compound	space group	case	theory	remark	formation energy [eV]
trigonal CdZn3O4	P3m1	neutral missing Zn atom (v_{Zn}) (site 1 of 3), 32-atom supercell, elemental reference states	DFT (PBEsol)	doubtful: it includes the strain energy of another functional's geometry	5.81
Al2InGaSe4	-	neutral Se vacancy (next to 2 Al and 1 Ga) in a sheet, 32-atom cell, from the pure elements	DFT (PBE)	-	3.23
trigonal TaNbC	P3m1	neutral interstitial B (B_{i}), 27-atom supercell, elemental reference states	DFT (PBE)	-	-0.32
trigonal GaGe2SbTe5	P3m1	neutral Ga-on-Ge antisite defect (Ga_{Ge}) (site 1 of 2), 36-atom supercell, elemental reference states	PET-MAD-S 1.6 (machine-learned potential)	doubtful: it includes the strain energy of another functional's geometry	-0.38
cubic Sr2FeH6	Fm-3m	neutral Fe interstitial (Fe_{i}), 36-atom supercell, elemental reference states	DFT (PBE)	-	2.47
monoclinic KO3Cl	-	neutral missing Cl atom (v_{Cl}), 40-atom supercell, elemental reference states	MACE-MPA-0 (machine-learned potential)	-	1.65
chalcopyrite MgSiAs2	-	neutral interstitial H (H_{i}), 32-atom supercell, elemental reference states	DFT (r2SCAN)	doubtful: it includes the strain energy of another functional's geometry	1.88
TaMoS2Se2	P3m1	neutral Se-on-Mo antisite, 24-atom cell, from the pure elements	PBE+D3(BJ)	-	5.01
trigonal Al5BN4P2	P3m1	neutral Al-on-P antisite defect (Al_{P}) (3-fold site), 36-atom supercell, elemental reference states	DFT (LDA)	-	2.47
tetragonal LiCu3	I4/mmm	neutral missing Li atom (v_{Li}), 32-atom supercell, Li-rich conditions	DFT (r2SCAN)	-	1.28
rock-salt PbSe	Fm-3m	neutral Pb interstitial, 32-atom cell, Pb-rich	r2SCAN+rVV10	doubtful: it includes the strain energy of another functional's geometry	2.68
ZrSn2S6	-	neutral missing Sn atom (v_{Sn}) in a sheet, 27-atom supercell, elemental reference states	PET-OMat-S (machine-learned potential)	-	2.94
rhombohedral Au2In3Sn	R3m	neutral missing Au atom (v_{Au}) (next to 7 In and 1 Sn), 24-atom supercell, elemental reference states	SevenNet-l3i5 (machine-learned potential)	-	0.90
trigonal Mg3CdZn2O6	P3m1	neutral Zn-on-Mg antisite defect (Zn_{Mg}) (site 2 of 3), 36-atom supercell, elemental reference states	DFT (r2SCAN)	-	2.55
cubic LiPd2Sn	Fm-3m	neutral Sn-on-Li antisite defect (Sn_{Li}), 32-atom supercell, elemental reference states	PET-MAD-S 1.6 (machine-learned potential)	-	1.56
C14 Mg2Y	-	neutral missing Y atom (v_{Y}), 36-atom supercell, Y-rich conditions	DFT (PBEsol)	-	1.79